Within r2SCAN, Hf₂TaNbC₄ in C2/m, No. 12 ((001)-plane biaxial strain: +3%, cell clamped out of plane) is found to have a mean nearest-neighbour distance of 2.273 angstrom, a shortest center-to-vertex distance in the Ta coordination polyhedron of 2.255 angstrom and a longest Ta–X distance (X = first-shell neighbor) of 2.302 angstrom.
PbBi in C2/m, No. 12 ((001)-plane biaxial strain: +1.6%, cell clamped out of plane) was studied in PBE, where its mean nearest-neighbour distance equals 3.217 angstrom, its shortest center-to-vertex distance in the Pb coordination polyhedron equals 3.166 angstrom and its longest Pb–X distance (X = first-shell neighbor) equals 3.498 angstrom.
Within PBEsol, TaAs in I41md (on the lattice of MoAs) is found to have a mean nearest-neighbour distance of 2.539 angstrom and a mean distance between the tantalum site and the 6 closest atoms of 2.539 angstrom.
Cd₂SeTe in P3m1, No. 156 (at the lattice parameters of Hg₂SeTe) was studied in PBEsol, where its mean nearest-neighbour distance equals 2.700 angstrom and its mean distance between the cadmium site and the 4 closest atoms equals 2.747 angstrom.
CsHg₄As₃ in P4/mmm, No. 123 (at the lattice parameters of CsCd₄As₃) was studied in LDA, where its mean nearest-neighbour distance equals 2.843 angstrom and its mean distance between the mercury site and the 8 closest atoms equals 2.953 angstrom.
TiMoSTe₃ in P3m1, No. 156 (-2.25% [0001] uniaxial strain, lateral dimensions fixed) was studied in rev-vdW-DF2, where its mean nearest-neighbour distance equals 2.643 angstrom, its shortest center-to-vertex distance in the S coordination polyhedron equals 2.417 angstrom and its longest S–X distance (X = first-shell neighbor) equals 2.417 angstrom.
MoN in P6̄2m, No. 189 (at the lattice parameters of TaN) was studied in PBEsol, where its mean nearest-neighbour distance equals 2.050 angstrom and its mean radius of the first coordination shell around the molybdenum site equals 2.133 angstrom.
Within PBE+D3(BJ), In₃GaSe₄ in P3m1, No. 156 (-1.5% [11̄00] uniaxial strain, lateral dimensions fixed) is found to have a mean nearest-neighbour distance of 2.605 angstrom, a shortest center-to-vertex distance in the In coordination polyhedron of 2.623 angstrom and a longest In–X distance (X = first-shell neighbor) of 2.785 angstrom.
H₂PbFe₂As₂O₁₀ in C2/m, No. 12 ((100)-plane biaxial strain: -3%, cell clamped out of plane) was studied in PBE, where its mean nearest-neighbour distance equals 1.606 angstrom, its shortest center-to-vertex distance in the As coordination polyhedron equals 1.685 angstrom and its longest As–X distance (X = first-shell neighbor) equals 1.756 angstrom.
Within rev-vdW-DF2, Ge₂ZnO₃ in P4mm, No. 99 (at the lattice parameters of Sn₂ZnO₃) is found to have a mean nearest-neighbour distance of 2.078 angstrom and a mean distance between the germanium site and the 4 closest atoms of 2.155 angstrom.
Within PBE, Ru2Cu3 in I4/mmm (on the lattice of Ru2Al3) is found to have a mean nearest-neighbour distance of 2.590 angstrom and a mean distance between the copper site and the 14 closest atoms of 2.797 angstrom.
Within rev-vdW-DF2, Ba₂SbNbO₆ in Pmm2, No. 25 (at the lattice parameters of Pb₂SbNbO₆) is found to have a mean nearest-neighbour distance of 2.110 angstrom and a mean distance between the barium site and the 6 closest atoms of 2.778 angstrom.
Zr₂SnO₃ in P6̄m2, No. 187 (at the lattice parameters of Zr₂PbO₃) was studied in PBEsol, where its mean nearest-neighbour distance equals 2.324 angstrom and its mean distance between the tin site and the 12 closest atoms equals 3.070 angstrom.
ZrRuN2 in P-6m2 (on the lattice of ZrTiN2) was studied in PBE, where its mean nearest-neighbour distance equals 2.208 angstrom and its mean distance between the ruthenium site and the 6 closest atoms equals 2.198 angstrom.
Within PBE, Ni₉Ga₃C in P4/mmm, No. 123 ((001)-plane biaxial strain: +1.5%, cell clamped out of plane) is found to have a mean nearest-neighbour distance of 2.264 angstrom, a shortest center-to-vertex distance in the Ni coordination polyhedron of 1.859 angstrom and a longest Ni–X distance (X = first-shell neighbor) of 2.672 angstrom.
MoSi₃C₄ in P3m1, No. 156 (strained +6.75% in shear between [112̄0] and [11̄00]) was studied in r2SCAN, where its mean nearest-neighbour distance equals 1.885 angstrom, its shortest center-to-vertex distance in the C coordination polyhedron equals 1.865 angstrom and its longest C–X distance (X = first-shell neighbor) equals 2.118 angstrom.
Within PBEsol, ErSb in Fm3̄m, No. 225 (at the lattice parameters of ErAs) is found to have a mean nearest-neighbour distance of 2.864 angstrom and a mean distance between the antimony site and the 6 closest atoms of 2.864 angstrom.
Hf₃Si₃N₈ in C2, No. 5 (at the lattice parameters of Si₃Ge₃N₈) was studied in PBEsol, where its mean nearest-neighbour distance equals 1.792 angstrom and its mean distance between the hafnium site and the 4 closest atoms equals 2.037 angstrom.
Within r2SCAN, ScIn4Al3N8 in Pm (on the lattice of ScGa4Al3N8) is found to have a mean nearest-neighbour distance of 1.889 angstrom and a mean distance between the indium site and the 4 closest atoms of 2.025 angstrom.
Within PBEsol, LuF₃ in P3̄m1, No. 164 (strained +4.5% in shear between [11̄00] and [112̄0]) is found to have a mean nearest-neighbour distance of 2.187 angstrom, a shortest center-to-vertex distance in the Lu coordination polyhedron of 2.135 angstrom and a longest Lu–X distance (X = first-shell neighbor) of 2.326 angstrom.
Within PBE, CoCuAl₂ in P4/mmm, No. 123 (+3% [001] uniaxial strain, lateral dimensions fixed) is found to have a mean nearest-neighbour distance of 2.526 angstrom, a shortest center-to-vertex distance in the Al coordination polyhedron of 2.490 angstrom and a longest Al–X distance (X = first-shell neighbor) of 3.332 angstrom.
Within PBEsol, MgHg5S3Se3 in Pm (on the lattice of MgCd5S3Se3) is found to have a mean nearest-neighbour distance of 2.526 angstrom and a mean distance between the mercury site and the 4 closest atoms of 2.581 angstrom.
Rb₂Pd₃Te₄ in Fddd, No. 70 (at the lattice parameters of Rb₂Pd₃Se₄) was studied in PBEsol, where its mean nearest-neighbour distance equals 2.815 angstrom and its mean distance between the tellurium site and the 3 closest atoms equals 2.604 angstrom.
A 2D sheet of BiSb₃Se₃Te₃ (+1.2% in-plane biaxial strain) was studied in PBEsol, where its mean nearest-neighbour distance equals 2.902 angstrom, its thickness between the outermost atoms equals 7.035 angstrom, its shortest center-to-vertex distance in the Bi coordination polyhedron equals 2.885 angstrom and its longest Bi–X distance (X = first-shell neighbor) equals 3.086 angstrom.
Within PBEsol, Li₂AgVO₄ in P6̄m2, No. 187 (at the lattice parameters of Li₂AgNbO₄) is found to have a mean nearest-neighbour distance of 1.930 angstrom and a mean distance between the vanadium site and the 5 closest atoms of 1.916 angstrom.
InGaAsBi in Pmm2, No. 25 (at the lattice parameters of InGaAsSb) was studied in PBE, where its mean nearest-neighbour distance equals 2.613 angstrom and its mean distance between the bismuth site and the 4 closest atoms equals 2.779 angstrom.
NaLaVO₄ in I4mm, No. 107 (strained +1.8% in shear between [001] and [100]) was studied in PBE, where its mean nearest-neighbour distance equals 2.049 angstrom, its shortest center-to-vertex distance in the O coordination polyhedron equals 1.842 angstrom and its longest O–X distance (X = first-shell neighbor) equals 2.336 angstrom.
Within PBEsol, a 2D sheet of TiReS₂Se₂ is found to have a mean nearest-neighbour distance of 2.411 angstrom, a thickness between the outermost atoms of 3.195 angstrom, an a-axis lattice constant of 3.224 angstrom, a cell parameter along the b axis of 5.672 angstrom and a mean distance between the titanium site and the 6 closest atoms of 2.467 angstrom.
Within PBE, Cu₄Zn in P6̄m2, No. 187 (strained +5.4% in shear between [0001] and [112̄0]) is found to have a mean nearest-neighbour distance of 2.530 angstrom, a shortest center-to-vertex distance in the Zn coordination polyhedron of 2.569 angstrom and a longest Zn–X distance (X = first-shell neighbor) of 2.699 angstrom.
CdSn₂ZnO₄ in I4mm, No. 107 (at the lattice parameters of MgSn₂ZnO₄) was studied in PBE+D3(BJ), where its mean nearest-neighbour distance equals 2.082 angstrom and its mean distance between the cadmium site and the 4 closest atoms equals 2.259 angstrom.
Within PBE, Li2S in Fm-3m (on the lattice of Li2Se) is found to have a mean nearest-neighbour distance of 2.600 angstrom and a mean distance between the sulfur site and the 8 closest atoms of 2.600 angstrom.
Within PBE, a 2D sheet of NbS₂ (+3% in-plane uniaxial strain perpendicular to the shortest lattice vector, other dimensions fixed) is found to have a mean nearest-neighbour distance of 2.489 angstrom, a thickness between the outermost atoms of 3.091 angstrom, a shortest center-to-vertex distance in the S coordination polyhedron of 2.489 angstrom and a longest S–X distance (X = first-shell neighbor) of 2.507 angstrom.